First-principles data

Compound; Space group; Case; Functional; Calculated band gap [eV]; observed
Ba3 O9 W2; R-3c; -; HSE06@PBE; 5.3; -
Ga3 S1 Se2; -; free-standing 2D crystal, in-plane strain: +3%, biaxial; AM05; 1.4; -
Lu1 Na1 O2; I4_1/amd; -; HSE06@PBE; 5.9; -
Fe9Co7; Pm-3m; -1.6% uniaxial strain along [110]; PBE; 0.0; -
K1 La1 O6 Ti2; Pmm2; +5.4% shear deformation between [001] and [010]; r2SCAN; 2.3; -
Li1 O6 Rb1 Ta2; R32; under 10 GPa pressure; PBE0@PBE; 5.0; -
Co1 Fe1 Ni1 Pt1; Pmmm; -0.75% [010] uniaxial strain; PBEsol; 0.0; -
beta-tin(IV) nitride; -; -4.5% [0001] uniaxial strain; PBE0@PBE; 1.9; unstrained Sn3N4 (γ, spinel, Fd-3m): band gap = 1.55 eV
Ge2 Ni7 Pt1 Si6; Pm; +2.4% equibiaxial strain in (010), other strain components zero; RPBE; 0.0; -
ZrSn2S5Se; P3m1; -; PBE; 0.7; -
Al1 Ga2 P3; P3m1; -; GW (G0W0@LDA); 2.3; -
Br2 Cs4 I3 Rb1; P4/mmm; -; HSE06@PBE; 4.4; -